formula	case	method	remark	vertical CTL from q = 0 to q = -1 with respect to the Si$_{0.25}$Ge$_{0.75}$ VBM [eV]	energy gained by relaxing the defect in charge state -1 from the geometry of charge state 0 [eV]	vertical CTL from q = -1 to q = 0 with respect to the Si$_{0.25}$Ge$_{0.75}$ VBM [eV]	energy gained by relaxing the defect in charge state 0 from the geometry of charge state -1 [eV]	ΔQ (0/-1) [amu^½ Å]
a Ge vacancy near the interface of SiO2 on relaxed Si0.25Ge0.75(001)	6.1 Å into the Si0.25Ge0.75 from interface 2, at a site bonded to 3 Ge + 1 Si	hybrid DFT (HSE06)	one site in one model; this method missed its lab check	0.37	0.19	0.03	0.15	7.4